{"formula": "AlMgZr2", "sg": "Pmmm", "case": "in the unit cell of Zr2ZnAl", "xc": "DFT (PBEsol)", "N(E) within ~0.2 eV of EF [states/eV per atom]": 0.738, "Fermi velocity averaged over the Fermi surface [10⁵ m/s]": 3.561, "isotropically averaged Drude plasma energy [eV]": 4.280, "direction-averaged ρλ [10⁻¹⁶ Ω m²]": 11.25}
{"formula": "NbNi2", "sg": "P6/mmm", "xc": "HISS", "calculated band gap [eV]": 0.00}